First-principles data

GeSi2 (Cm, monoclinic) (-0.8% uniaxial deformation along [010]) was studied in Tersoff (force field), where its mean atomic volume equals 22.9 Å3/atom. Te2Zr (P63/mmc, hexagonal) was studied in PBE+D3(BJ), where its mean atomic volume equals 29.5 Å3/atom. Fe2PdPt (Cmmm, orthorhombic) (under an applied pressure of 2 GPa) was studied in PBEsol, where its longest Fe–X distance (X = first-shell neighbor) equals 2.673 Å and its relative volume change equals -0.922 %. SrCa2F6 (P-3m1) was studied in r²SCAN, where its elastic stiffness c13 equals 60.77 GPa, its elastic stiffness c33 equals 131.3 GPa, its elastic stiffness c44 equals 46.72 GPa, its Poisson's ratio ν_H in the Hill approximation equals 0.296, its polycrystalline longitudinal elastic wave velocity v_l equals 6.120 km s⁻¹ and its aggregate shear-wave velocity V_S equals 3.293 km s⁻¹. Within PBE+D3, Al3As2Ga2P3 (Cm, monoclinic) is found to have a harmonic average of the effective mass of holes over crystal directions of 0.241 m_0. O4SiTi (Pmma, orthorhombic) was studied in rigid-ion Morse (force field), where its mean atomic volume equals 20.0 Å3/atom. Within r²SCAN, GaLa2O6Sc (Fm-3m, cubic) is found to have a ΔE_f of -3.35 eV/atom. Tl4Ga4SSe7 (Pm) was studied in HSEsol, where its calculated band gap equals 0.50 eV.